DFT results

r²SCAN+rVV10 run on hexagonal Fe3Ni2Y (P6/mmm), Y_Fe⁰ defect, 36 atoms per supercell, pure elements as reference finished: defect formation energy = 1.73 eV
DFT (PBEsol) run on monoclinic Ba2S4V (P21/m), Vac_S⁰ defect (site 2 of 3), 28 atoms per supercell, pure elements as reference finished: defect formation energy = 3.57 eV
MACE-MPA-0 (machine-learned potential) run on orthorhombic CoMoP (Pnma), V_P⁰ defect, 24 atoms per supercell, pure elements as reference finished: defect formation energy = 3.22 eV
DFT (r2SCAN) run on monoclinic InN3ScY (P2/m), V_Y⁰ defect, 24 atoms per supercell, pure elements as reference finished: defect formation energy = 9.46 eV
rMS-RPBEl run on monoclinic As4B5Ga3N4 (Cm), Ga_As⁰ defect (site 4 of 4), 32 atoms per supercell, pure elements as reference (remark: doubtful: it includes the strain energy of another functional's geometry) finished: defect formation energy = -0.09 eV
r²SCAN+SOC run on BaMg2Ag4Zn (R-3m), neutral Ag vacancy (4-fold site), 32-atom cell, from the pure elements (remark: doubtful: it includes the strain energy of another functional's geometry) finished: defect formation energy = 0.34 eV
DFT (LDA) run on monoclinic ordered CsNa1.5Li0.5As (Pm), V_Li⁰ defect, 32 atoms per supercell, pure elements as reference (remark: doubtful: it includes the strain energy of another functional's geometry) finished: defect formation energy = 1.25 eV
DFT (r2SCAN) run on orthorhombic CrNb5 (Cmmm), H_i⁰ defect, Cr-rich case, periodic cell with 24 atoms finished: defect formation energy = -0.43 eV
MACE-MPA-0 (machine-learned potential) run on Zr5TiN6 (P-3m1), neutral N vacancy (site 2 of 3), 36-atom cell, from the pure elements finished: defect formation energy = 2.61 eV
DFT (PBEsol) run on tetragonal GaRhZn2 (P4/mmm), V_Zn⁰ defect, 32 atoms per supercell, pure elements as reference (remark: doubtful) finished: defect formation energy = 0.50 eV
hybrid DFT (HSE06) run on hexagonal Al2LaPd4Y (P-6m2), Pd_i⁰ defect, 32 atoms per supercell, pure elements as reference (remark: doubtful: it includes the strain energy of another functional's geometry) finished: defect formation energy = -0.64 eV
rVV10 run on monoclinic Al3B5N5P3 (Cm), V_B⁰ defect (site 1 of 5), 32 atoms per supercell, pure elements as reference (remark: doubtful: the cell, or its vacuum, may be too small for this result) finished: defect formation energy = 3.68 eV